Calculated properties

crystal	symmetry	method	remark	highest optical phonon frequency at Γ [cm^-1]
ZrSn2S2Se4	C2/m	PET-OMAD-S+D3(BJ) (machine-learned potential)	without LO-TO splitting	305
In3Al2As3Sb2	R3m	r2SCAN meta-GGA	without LO-TO splitting	359
ScPdCuSn	F-43m	HSE06 hybrid DFT	without LO-TO splitting	220
Mg4CdTe5	R3m	PET-MAD-S 1.6 (machine-learned potential)	without LO-TO splitting	290